Calculated properties

RPBE predicts that diffusion of the pair of substitutional B and a vacancy on Si sites in bulk C11b MoSi2 (remark: not checked against measurements) has a migration barrier of 0.55 eV.
r2SCAN+rVV10 predicts that the reaction SiMe3* → SiMe2* + Me* (further dissociation; following SiMe3(NMe2) → SiMe3* + NMe2*; the grafted Si is bonded to one Rh of the surface) on uncovered Rh(111) surface (in-plane supercell area 0.99 nm²) (remark: not checked against measurements; r2SCAN+rVV10's magnetism here may be an artefact) has an activation barrier of 0.08 eV and a reverse barrier of 0.24 eV.
G0W0@ωB97X-D3(BJ)//ωB97X-D3(BJ) gives gaseous HfCpH3 (name: (cyclopentadienyl)trihydridohafnium) (remark: not checked against measurements) a binding energy of occupied level 1 (counted from the highest, with levels of like energy grouped) of 9.9 eV, a binding energy of occupied level 2 (counted from the highest, with levels of like energy grouped) of 10.1 eV, a binding energy of occupied level 3 (counted from the highest, with levels of like energy grouped) of 10.9 eV, a binding energy of occupied level 4 (counted from the highest, with levels of like energy grouped) of 13.8 eV, a binding energy of occupied level 5 (counted from the highest, with levels of like energy grouped) of 14.3 eV and a binding energy of occupied level 6 (counted from the highest, with levels of like energy grouped) of 14.5 eV.
HSE gives P21/c ZrO2 with 3.12% of the cations replaced by Si and 3.12% by Ti (cell and ions relaxed to zero stress, single Zr30SiTiO64 SQS cell) (remark: not checked against measurements) a shortest edge of the pseudocubic cell of 5.154 Å, a middle edge of the pseudocubic cell of 5.156 Å and a longest edge of the pseudocubic cell of 5.342 Å.
r²SCAN gives a V_O + H + F complex near the a-Al2O3/a-InGaZnO4 interface (5.1 Å deep in a-Al2O3, measured from interface 1) (remark: one site in one model; a nearby site is lower; a lower state of another sort isn't counted; a lower structure may be missing; not checked against measurements) a passivation reaction energy (negative if exothermic) exchanging atoms with H2 molecules and F2 molecules (Fermi level at mid-gap of amorphous InGaZnO4) of -6.01 eV and a passivation reaction energy (negative if exothermic) from HF (Fermi level at mid-gap of amorphous InGaZnO4) of -3.19 eV.
r2SCAN on r2SCAN+rVV10 geometries predicts that a surface Zr atom (bonded to 5 O, and to C of the adsorbate; 0.9 Å below the adsorbate-free surface's top heavy atom) beside the adsorbed product of the step ZnEt* → Zn* + Et* (earlier: ZnEt2 dissociates at its bond to Et) on clean (-111)-oriented monoclinic ZrO2 surface (surface coverage 0.75 nm⁻²) (remark: the product may have lower forms) has a Bader charge of Zr (ground state) of 2.59 e and a Bader charge of Zr (with the core hole, counting its charge) of 2.61 e.
ωB97M-V//r2SCAN+rVV10 gives CO2 adsorbed on silicon (100)-(2×1) terminated with one F per dimer atom (molecularly adsorbed at 0.85 per nm²) (remark: not checked against measurements; at best metastable, as a reacted form is lower in r2SCAN+rVV10) an adsorption energy (negative if bound) of -0.42 eV.
r2SCAN + Landauer transport predicts that aluminum substituting for Co at the Σ9 (221)[1-10] symmetric tilt grain boundary in fluorite CoSi2 (2.36 solutes per nm² of boundary) (remark: this method missed its lab check on pure metals' clean boundaries; may not be converged) has a specific resistance added to the clean boundary's of 0 fΩ m², a specific resistance of 1.98 fΩ m², a mean electron reflection probability of 61.6 % and a Landauer conductance per area of 0.3114 ×10¹⁵ S/m².